{"compound": "InN4Sc2Y", "space_group": "I-4m2", "system": "(001)-plane biaxial strain: -1%", "method": "MACE-MPA-0+D3(BJ) (machine-learned potential)", "volume [Å³ per atom]": 12.2}
{"compound": "MgRuP2", "space_group": "R3m", "method": "DFT-PBE", "density of states within about 0.2 eV of the Fermi level [states/eV per atom]": 0.874, "mean Fermi velocity [10⁵ m/s]": 3.354}
{"compound": "Sb2SnTe4", "system": "freestanding sheet", "method": "HSE03", "ionization potential [eV]": 4.86}
{"compound": "Cl2MoP2V", "space_group": "P-6m2", "method": "r2SCAN+rVV10", "formation energy [eV per atom]": -0.21}